DFT results

1. amorphous InGaZnO4 (cooled at 270 K/ps), Zn atom (bonded to 4 O; 3.77 Å from the defect) at interstitial H (charge +1; as a hydroxyl; nearest metals Ga at 2.3 Å, Ga at 2.7 Å, Zn at 2.7 Å, In at 2.8 Å and Zn at 3.0 Å): LAK on r2SCAN geometries (remark: such values missed their lab check; a learned potential made the glass) quadrupole coupling C_Q of ⁶⁷Zn -26.0 MHz
2. a-InGaZnO (In:Ga:Zn = 2:1:1), Zn atom (bonded to 4 O; 3.53 Å from the defect) at an O vacancy (charge 0; the missing O was bonded to 2 In, 1 Ga and 1 Zn; nearest metals Zn at 1.4 Å, In at 2.3 Å, In at 2.4 Å, Ga at 2.4 Å and Zn at 3.5 Å): r2SCAN (remark: such values missed their lab check; a learned potential made the glass; it may ionize in a larger cell) quadrupole coupling C_Q of ⁶⁷Zn 20.8 MHz, field-gradient asymmetry η 0.25
3. amorphous indium-zinc oxide (1:3 In:Zn), Zn atom (bonded to 5 O at 1.98 to 2.40 Å), defect-free quenched configuration #2: HSE06 on r2SCAN geometries (remark: such values missed their lab check; a learned potential made the glass) quadrupole coupling C_Q of ⁶⁷Zn 19.3 MHz
4. a-InGaZnO (In:Ga:Zn = 1:3:6), Zn atom (bonded to 5 O at 1.94 to 2.25 Å), defect-free quenched configuration #1: r2SCAN (remark: such values missed their lab check; a learned potential made the glass) quadrupole coupling C_Q of ⁶⁷Zn -20.5 MHz, field-gradient asymmetry η 0.29
5. a-InGaZnO (In:Ga:Zn = 2:2:1), Zn atom (bonded to 5 O; 3.36 Å from the defect) at interstitial H (charge -1; as H on metal; nearest metals In at 1.7 Å, Ga at 2.5 Å, Ga at 2.6 Å, Ga at 3.3 Å and Ga at 3.3 Å): r2SCAN (remark: such values missed their lab check; a learned potential made the glass; the structure isn't a minimum in HSE06; usually not the lowest form at this charge) quadrupole coupling C_Q of ⁶⁷Zn 8.9 MHz, field-gradient asymmetry η 0.88
6. amorphous indium-zinc oxide (1:5 In:Zn), Zn atom (bonded to 4 O at 1.90 to 2.11 Å), defect-free quenched configuration #1: r2SCAN (remark: such values missed their lab check; a learned potential made the glass) quadrupole coupling C_Q of ⁶⁷Zn -25.0 MHz, field-gradient asymmetry η 0.58
7. amorphous In-Ga-Zn oxide (In:Ga:Zn = 3:1:1), Zn atom (bonded to 5 O; 3.97 Å from the defect) at interstitial H (charge -1; as a hydroxyl; nearest metals In at 2.5 Å, Zn at 2.7 Å, In at 2.7 Å, In at 2.8 Å and Zn at 3.1 Å): HSE06 on r2SCAN geometries (remark: such values missed their lab check; a learned potential made the glass; it may ionize in a larger cell; metals trap two of the electrons, and in HSE06 such forms are almost never as stable as charge +1) quadrupole coupling C_Q of ⁶⁷Zn -19.0 MHz
8. amorphous gallium-zinc oxide (1:5 Ga:Zn), Zn atom (bonded to 3 O and 1 H; to 4 O without the defect; 1.80 Å from the defect) at interstitial H (charge -1; as H on metal; nearest metals Zn at 1.6 Å, Zn at 1.8 Å, Zn at 2.6 Å, Ga at 2.9 Å and Zn at 3.2 Å): r2SCAN (remark: such values missed their lab check; a learned potential made the glass; usually not the lowest form at this charge) quadrupole coupling C_Q of ⁶⁷Zn 41.9 MHz, field-gradient asymmetry η 0.17